Simulation summary

HSE06 with r2SCAN's spin-orbit shift run on Mg(OH)2/SbI3 vdW heterojunction finished: theoretical band gap E_g of SbI3 = 2.42 eV, theoretical band gap E_g of Mg(OH)2 = 4.69 eV
HSE06 with r2SCAN's spin-orbit shift run on MgCl2/SnS vdW heterojunction finished: theoretical band gap E_g of SnS = 2.13 eV, theoretical band gap E_g of MgCl2 = 7.44 eV
HSE06 with r2SCAN's spin-orbit shift run on MgCl2/CdPSe3 vdW heterojunction finished: theoretical band gap E_g of CdPSe3 = 2.37 eV, theoretical band gap E_g of MgCl2 = 7.44 eV
HSE06 with r2SCAN's spin-orbit shift run on LaOBr/BiI3 vdW heterojunction finished: theoretical band gap E_g of BiI3 = 2.16 eV, theoretical band gap E_g of LaOBr = 5.54 eV